layered perovskite Sr₄Ti₃O₁₀ (Ruddlesden-Popper) with 2 K in place of Sr and 2 Ta in place of Ti for every 2 formula units, lowest-energy arrangement found, stress-free, space group C2, axes of the ideal Ruddlesden-Popper cell with a ≤ b, single domain at 0 K, clamped strain
functional: LDA
remark: the same calculation in r2SCAN+rVV10 missed its lab check; the Ruddlesden-Popper cell can't hold tilts that may lower it; the cell is polar, so this may be a frozen ferroelectric's response
effective dielectric constant along the b axis over a ±1 MV/cm field range: 91.7
change in polarization along b on applying 1 MV/cm: 8.03 μC/cm²
volumetric capacitive energy density at 1 MV cm⁻¹ along b: 3.71 J/cm³

perovskite-phase SrTiO₃ with Pb occupying 6 of the Sr sites in 8 formula units, single stress-free SQS, space group P4mm, pseudocubic axes a ≤ b ≤ c, single-domain response at 0 K and constant strain
functional: LDA
remark: the same calculation in r2SCAN+rVV10 missed its lab check; the cell is polar, so this may be a frozen ferroelectric's response; omits the quantum motion that keeps real SrTiO3 non-polar
effective dielectric constant along the b axis over a ±1 MV/cm field range: 233
change in polarization along b on applying 1 MV/cm: 20.51 μC/cm²
volumetric capacitive energy density at 1 MV cm⁻¹ along b: 9.46 J/cm³

perovskite-phase BaTiO₃ with Zn occupying 1 of the Ba sites in 8 formula units, unstressed P4mm cell, pseudocubic setting a ≤ b ≤ c, monodomain, constant strain, 0 K
functional: PBEsol
remark: the same calculation in r2SCAN+rVV10 missed its lab check; the cell is polar, so this may be a frozen ferroelectric's response
effective dielectric constant along the b axis over a ±1 MV/cm field range: 118
change in polarization along b on applying 1 MV/cm: 10.35 μC/cm²
volumetric capacitive energy density at 1 MV cm⁻¹ along b: 4.43 J/cm³

rutile TiO₂ with 1 Nd_Ti and 1 H_i per 16-f.u. cell, minimum-energy configuration among those tried, relaxed to σ = 0, SG P1, ideal rutile axes a ≤ b, one domain, 0 K, constant strain
functional: LDA
remark: the same calculation in r2SCAN+rVV10 missed its lab check; the rutile cell is partly reconstructed; the rutile cell can't hold a distortion that may lower it; seems to include a switch that may be irreversible; the cell is polar, so this may be a frozen ferroelectric's response; undoped rutile TiO2 comes out much too soft
c-axis relative permittivity between −1 and +1 MV/cm: 232
field-induced polarization at 1 MV/cm along c (stiffer field polarity): 14.24 μC/cm²
stored energy density at 1 MV/cm along c (stiffer field polarity): 6.64 J/cm³
field-induced polarization at 1 MV/cm along c (softer field polarity): 26.59 μC/cm²
Wst at 1 MV/cm (field along the softer of ±c): 12.22 J/cm³

perovskite BaTiO3 with 1 Na for Ba and 1 Nb for Ti in 8 formula units, one quasi-random cell, stress-free, space group R3m, pseudocubic axes a ≤ b ≤ c, single domain at 0 K and fixed strain
functional: PBEsol
remark: the same calculation in r2SCAN+rVV10 missed its lab check; the cell is polar, so this may be a frozen ferroelectric's response
c-axis relative permittivity between −1 and +1 MV/cm: 74.6
field-induced polarization at 1 MV/cm along c (stiffer field polarity): 5.12 μC/cm²
stored energy density at 1 MV/cm along c (stiffer field polarity): 2.41 J/cm³
field-induced polarization at 1 MV/cm along c (softer field polarity): 7.92 μC/cm²
Wst at 1 MV/cm (field along the softer of ±c): 4.28 J/cm³

perovskite compound KNbO₃, monodomain R3m phase under 0% (110) epitaxial strain, pseudocubic axes chosen so that a ≤ b, 0 K, lattice vectors fixed
functional: PBEsol
remark: the same calculation in r2SCAN+rVV10 missed its lab check; the cell is polar, so this may be a frozen ferroelectric's response; one mode may be slightly unstable
relative permittivity normal to the film between −1 and +1 MV/cm: 37.4
electric-field-induced polarisation at 1 MV/cm along the stiffer of the two film-normal directions: 2.93 μC/cm²
energy-storage density W at 1 MV/cm normal to the film in the stiffer sense: 1.42 J/cm³

perovskite BaTiO3 with 1 Sc for Ti and 1 F for O in 8 formula units, lowest arrangement found, stress-free, space group Cm, pseudocubic axes a ≤ b ≤ c, single domain at 0 K and fixed strain
functional: LDA
remark: the same calculation in r2SCAN+rVV10 missed its lab check; seems to include a switch that may be irreversible; the cell is polar, so this may be a frozen ferroelectric's response
effective dielectric constant along the b axis over a ±1 MV/cm field range: 197
induced polarization along b at 1 MV/cm (stiffer sense): 5.55 μC/cm²
stored energy density at 1 MV/cm along the b axis for the stiffer field polarity: 2.52 J/cm³
field-induced polarization at 1 MV/cm along b in the softer sense: 29.12 μC/cm²
energy stored per unit volume in a 1 MV/cm field along the softer of the ±b directions: 3.93 J/cm³

perovskite SrZrO3 with 1 La for Sr and 1 N for O in 8 formula units, lowest arrangement found, stress-free, space group Pm, pseudocubic axes a ≤ b ≤ c, single domain at 0 K and fixed strain
functional: r²SCAN+rVV10 with PBEsol's Born charges and ε∞
remark: not checked against measurements; the cell is polar, so this may be a frozen ferroelectric's response
c-axis relative permittivity between −1 and +1 MV/cm: 38.4
c-axis induced polarization at E = 1 MV/cm: 3.31 μC/cm²
energy storage density at 1 MV/cm along c: 1.65 J/cm³

rock-salt CaO supercell with 2 of its 16 Ca atoms replaced by Mg, one quasi-random cell, stress-free, space group Fmmm, pseudocubic axes a ≤ b ≤ c, single domain at 0 K and fixed strain
functional: PBEsol
remark: not checked against measurements
c-axis relative permittivity between −1 and +1 MV/cm: 18.1
c-axis induced polarization at E = 1 MV/cm: 1.51 μC/cm²
energy storage density at 1 MV/cm along c: 0.76 J/cm³

a (111) superlattice of perovskite CaTiO3 and CaZrO3, 3 and 1 cation planes in turn, stress-free, space group P21/c, pseudocubic axes a ≤ b ≤ c, single domain at 0 K and fixed strain
functional: LDA
remark: the same calculation in r2SCAN+rVV10 missed its lab check; r2SCAN+rVV10 overestimates undoped CaTiO3's permittivity
effective dielectric permittivity across the layers for a field swing of ±1 MV/cm: 84.4
out-of-plane polarisation induced by a field of 1 MV/cm: 7.39 μC/cm²
energy-storage density W at E = 1 MV/cm (E ⊥ layers): 3.60 J/cm³

perovskite (SrTiO₃)_8 containing 1 Sr-site Nd and 1 Ti-site Al, one stress-free quasi-random supercell, space group: P1, pseudocubic axes: a ≤ b ≤ c, single domain, temperature: 0 K, strain: fixed
functional: LDA
remark: the same calculation in r2SCAN+rVV10 missed its lab check; the cell is polar, so this may be a frozen ferroelectric's response; omits the quantum motion that keeps real SrTiO3 non-polar
ΔD/(ε0 ΔE) along a between E = ±1 MV/cm: 116
a-axis polarisation induced by a field of 1 MV/cm in the less polarisable sense: 9.88 μC/cm²
energy-storage density W at E = 1 MV/cm (E ∥ a, stiffer sense): 4.40 J/cm³
field-induced polarization along a at 1 MV/cm (softer sense): 10.47 μC/cm²
a-axis stored energy density U at 1 MV/cm for the softer polarity: 4.64 J/cm³

Ti-site co-substituted SrTiO₃ perovskite (1 In + 1 Nb, 8-f.u. cell), minimum-energy configuration among those sampled, fully optimized, P1 symmetry, a ≤ b ≤ c in pseudocubic notation, monodomain, clamped-cell response at 0 K
functional: PBEsol
remark: the same calculation in r2SCAN+rVV10 missed its lab check; seems to include a switch that may be irreversible; the cell is polar, so this may be a frozen ferroelectric's response; omits the quantum motion that keeps real SrTiO3 non-polar
ΔD/(ε0 ΔE) along a between E = ±1 MV/cm: 208
a-axis polarisation induced by a field of 1 MV/cm in the less polarisable sense: 7.81 μC/cm²
energy-storage density W at E = 1 MV/cm (E ∥ a, stiffer sense): 3.39 J/cm³
field-induced polarization along a at 1 MV/cm (softer sense): 28.77 μC/cm²
a-axis stored energy density U at 1 MV/cm for the softer polarity: 3.28 J/cm³

perovskite-phase SrZrO₃ with Ce occupying 1 of the Zr sites in 8 formula units, unstressed P1̄ cell, pseudocubic setting a ≤ b ≤ c, monodomain, constant strain, 0 K
functional: r²SCAN+rVV10 with PBEsol's Born charges and ε∞
remark: not checked against measurements
ΔD/(ε0 ΔE) along a between E = ±1 MV/cm: 38.4
P_ind along a at 1 MV/cm: 3.31 μC/cm²
energy storage density at 1 MV/cm along the a axis: 1.65 J/cm³

perovskite SrHfO3 with 2 Sn for Hf in 8 formula units, one quasi-random cell, stress-free, space group P21/m, pseudocubic axes a ≤ b ≤ c, single domain at 0 K and fixed strain
functional: LDA
remark: not checked against measurements
ΔD/(ε0 ΔE) along a between E = ±1 MV/cm: 25.4
P_ind along a at 1 MV/cm: 2.16 μC/cm²
energy storage density at 1 MV/cm along the a axis: 1.08 J/cm³

rutile TiO2 with 2 Y for Ti and 1 W for Ti in 16 formula units, lowest arrangement found, stress-free, space group P1, the ideal rutile cell's axes a ≤ b, single domain at 0 K and fixed strain
functional: r²SCAN+rVV10 with PBEsol's Born charges and ε∞
remark: this method missed its lab check; the rutile cell can't hold a distortion that may lower it; the cell is polar, so this may be a frozen ferroelectric's response; undoped rutile TiO2 comes out much too soft
effective dielectric constant along the b axis over a ±1 MV/cm field range: 165
induced polarization along b at 1 MV/cm (stiffer sense): 11.15 μC/cm²
stored energy density at 1 MV/cm along the b axis for the stiffer field polarity: 5.55 J/cm³
field-induced polarization at 1 MV/cm along b in the softer sense: 17.82 μC/cm²
energy stored per unit volume in a 1 MV/cm field along the softer of the ±b directions: 9.95 J/cm³

rutile cell of 16 TiO₂ formula units in which 1 Dy and 1 Ta occupy Ti sites, single-domain Cm phase, lowest-energy configuration sampled, clamped at its stress-free lattice, 0 K, parent rutile axes ordered a ≤ b
functional: LDA
remark: the same calculation in r2SCAN+rVV10 missed its lab check; the rutile cell can't hold a distortion that may lower it; functionals disagree on how polar it is; the cell is polar, so this may be a frozen ferroelectric's response; undoped rutile TiO2 comes out much too soft
effective dielectric constant along the b axis over a ±1 MV/cm field range: 184
induced polarization along b at 1 MV/cm (stiffer sense): 15.84 μC/cm²
stored energy density at 1 MV/cm along the b axis for the stiffer field polarity: 6.66 J/cm³
field-induced polarization at 1 MV/cm along b in the softer sense: 16.62 μC/cm²
energy stored per unit volume in a 1 MV/cm field along the softer of the ±b directions: 7.06 J/cm³